Computed values

asymmetric 33.6° grain boundary (-2 -13 5)/(-3 -3 2) (Σ33) in L12 Zr3Al by RPBE (remark: not checked against measurements; a lower structure may exist; may depend on the cell's size) => E<sub>GB</sub> 0.89 J m-2